We ran r2SCAN on the (20-21) facet of Ti2GeN (P6_3/mmc, hexagonal) and found that its surface energy γ is 1.63 J/m^2.